{"compound": "trigonal Hf2ZrSe5Te", "space_group": "P3m1", "method": "PBE+D3(BJ)", "density of states within about 0.4 eV of the Fermi level [states/eV per atom]": 0.159}
{"compound": "WMoSi4", "space_group": "Cmmm", "method": "PBEsol", "lattice constant a [Å]": 4.522, "lattice constant b [Å]": 7.816, "lattice constant c [Å]": 4.521, "density [g/cm³]": 8.149, "mean distance to the nearest neighbour [Å]": 2.587, "mean distance from W to its 10 nearest neighbours [Å]": 2.606}